Simulation summary

Al₅InAs₃Sb₃ [P3m1], neutral aluminum-on-antimony antisite (site 1 of 3), 36-atom cell; vdW-DF-cx (remark: doubtful: the moment doesn't fit the electron count, so bands are partly filled on this k-mesh); net spin magnetization integrated over the cell 0.667 μB; largest local magnetic moment (spin contribution) 0.195 μB
AlCoTi (110) surface [Cmcm], 10.9 Å film; MS-PBEl; vacuum work function 3.34 eV
Ni₃Ir (110) surface [P4/mmm], 5.5 Å film; HSE06 (remark: doubtful: the cells may be in different spin or electronic states, so their differences needn't come from the stated change); D(E) averaged from about 0.2 eV below to about 0.2 eV above EF 0.244 states/eV per atom; spin polarisation in the vicinity of the Fermi level 9.37 %; largest local magnetic moment (spin contribution) 1.151 μB
TiYMg₆ [P4/mmm], neutral yttrium-on-magnesium antisite (site 2 of 2), 32-atom cell; SOGGA; D(E) averaged from about 0.4 eV below to about 0.4 eV above EF 0.857 states/eV per atom; spin polarisation in the vicinity of the Fermi level 3.51 %; net spin magnetization integrated over the cell 6.98 μB; largest local magnetic moment (spin contribution) 1.043 μB